First-principles data

Q: What does r2SCAN meta-GGA give for a neutral Ca vacancy in CaFeIrSi2 (I-4m2) (Ca-rich)?
A: The unrelaxed formation energy E_f is 3.59 eV and the change in net magnetisation is 0.1 μ_B.

Task: estimate the HSE06 hybrid DFT result for the (010) surface plane of beta-BaCu₄S₃ (outermost layer Ba, subsurface 2 S, from the bulk band edges).
Answer: E_vac − E_CBM 2.19 eV

Task: estimate the r2SCAN+rVV10 result for La2Hf2O5Te2 (I4/mmm).
Answer: exfoliation energy 25.3 meV/Å², energy of exfoliation 38 meV/atom, single-layer ionization energy (IE) 5.86 eV and depth of the monolayer conduction band minimum below the vacuum level 3.91 eV

Task: estimate the r2SCAN+rVV10 with HSE06 band edges result for Br_Se in monoclinic InSiSe₃ (C2/m) (Wyckoff 4i, x = 0.31, y = 0, z = 0.39, growth conditions giving the defect its lowest formation energy).
Answer: formation energy in the +1 charge state with the Fermi level at the valence band maximum 0.09 eV and formation energy in the -1 charge state with the Fermi level at the valence band maximum 2.02 eV

Task: estimate the r2SCAN on a learned potential's paths result for O migration by the vacancy mechanism in Sm2O2(CN2) (P-3m1) (charge: -2, path: the easiest).
Answer: Em 0.60 eV

Q: What does DD-RSH-CAM give for Sb_Te in triclinic Ba₂P₂TeO₉ (P1̄)?
A: The trap level Et − Ev (+/−) is 3.25 eV and the trap depth Ec − Et (+/−) is 3.83 eV.

Q: What does r2SCAN+rVV10 give for an excess electron self-trapped as a small polaron in monoclinic Sb₂S₃ (C2/m) (remark: no self-trapped carrier was found)?
A: The E_trap is 0.00 eV.

Task: estimate the r2SCAN meta-GGA result for monoclinic Nb₂P₄O₁₅ (P2₁).
Answer: E_f -2.50 eV/atom